crystal	space group	case	experimental value	functional	result
TiP₂O₇	P2₁/c, no. 14	-	TiP2O7 (Pa-3): bulk modulus = 42 GPa	r2SCAN+rVV10	bulk modulus B_0 34 GPa
LiMgMn₂GeAs	Pmma, no. 51	-	-	r²SCAN	computed electronic band gap 0.0 eV
Hf₂ZrTi₂N₅(110) surface	I4/mmm, no. 139	-	-	r²SCAN	specific surface energy 1.5 J/m^2
alpha-SnS	Pnma, no. 62	temperature: 300	-	derived from AMSET without the carriers' screening of phonons (r2SCAN's bands fitted to HSE06's, with spin-orbit coupling), and from the phonons' Boltzmann equation (r2SCAN+rVV10)	maximum p-type thermoelectric figure of merit at 300 K (calculated κ_L) 0.09
CuAlTe2	I-42d	carriers: holes	-	PBEsol, with the gap widened to HSE06's	electronic dielectric constant with a scissor shift to the HSE06 band gap 8.0; static dielectric constant with the band gap corrected to the HSE06 value 9.6
Tl₂Pb₂Cu₂GeSiO₈	P1̄, no. 2	temperature: 300	-	HSE	HSE06 BTE lattice thermal conductivity κ_L in the best-conducting direction at 300 K 0.64 W/m-K; average lattice thermal conductivity without isotope scattering at 300 K from the Boltzmann transport equation using HSE06 0.43 W/m-K; 4ph share of the total scattering rate of heat-carrying phonons at 300 K (HSE06 phonon BTE) 29.9 %; cutoff MFP giving half of the total lattice thermal conductivity at 300 K by the BTE with the HSE06 hybrid functional 4.1 nm; lattice thermal conductivity κ_a at 300 K (Boltzmann transport, HSE06 hybrid functional) 0.48 W/m-K; lattice contribution to the thermal conductivity along b at 300 K (Boltzmann transport, HSE06 hybrid functional) 0.40 W/m-K
Pb2ZnO3	Cmc21	-	-	r2SCAN with independent particles and HSE06's gap, at 589 nm	double refraction at 589 nm (if that is longer than the direct-gap wavelength) 0.045; refractive index n at 589 nm (below the direct band gap) 2.22
Al₄GeC₄	P6₃mc, no. 186	-	-	r²SCAN	E_f -0.1 eV/atom
In₂SnTe₂Se₂	P3̄m1, no. 164	-	-	r2SCAN+rVV10	bulk modulus B_0 27 GPa
GaSiSbTe	R3m, no. 160	-	-	HSE06+D3	computed minimum vertical gap between the valence and conduction bands 1.45 eV; ρ_calc 5.24 g/cc; energy above the convex hull of competing phases 97 meV atom⁻¹
ScMn₃Co₈Si₄	Pm3̄m, no. 221	-	-	r²SCAN	volume 11 Å³ per atom
Sc2Au3Al5	Cmc21	element: Al	-	r2SCAN, harmonic	RMS displacement of Al along one axis at 298 K (r2SCAN) 0.087 Å
CuAlSi2N4	Pc	-	-	r2SCAN+rVV10	E_f -1.1 eV/atom
Zr2CoAs2	P63/mmc	-	-	GGA-PBEsol	E_f -1.0 eV/atom
GdIn3O6	Ia-3	(111) surface	-	r²SCAN	valence band maximum below the vacuum level 6.0 eV
CaSO₄	Pnma, no. 62	-	CaSO4 (Cmcm): cohesive energy = 2887.8 kJ/mol (298 K, enthalpy of atomisation at 298.15 K); CaSO4 (orthorhombic, Cmcm): density = 2.96 g/cm³ (298 K)	r2SCAN+rVV10	ρ_calc 2.94 g/cc; energy above the convex hull of competing phases 48 meV atom⁻¹; E_coh 5.18 eV/atom